DFT results

* a-SiO₂ with a low mass density, one Cl2 molecule, diffusion bottleneck of a single cell, in an Si9O9 ring, centered 2.3 Å from the closest atom of the guest-free glass, closest contact d(Cl–O) = 2.68 Å: r²SCAN+rVV10 (remark: not checked against measurements; the glass is a bond-switching model) percolation barrier for permeation through the glass, measured from the free gas 0.81 eV, migration energy Em (deepest site to the peak of the lowest-barrier path across the glass) 1.28 eV, change in the permeation barrier due to zero-point motion 0.03 eV
* porous OSG low-k dielectric (SiCOH) with Si:CH3 = 3:2 (represented by Si₂₇C₁₈O₄₅H₅₄), one He atom, one amorphous cell, at the diffusion path's bottleneck, nearest atom 2.62 Å from its center in the gas-free matrix, minimum penetrant–matrix distance He–H 2.72 Å: r²SCAN on r²SCAN+rVV10 geometries (remark: not checked against measurements; the glass is a bond-switching model) percolation barrier for permeation through the glass, measured from the free gas 0.01 eV, migration energy Em (deepest site to the peak of the lowest-barrier path across the glass) 0.01 eV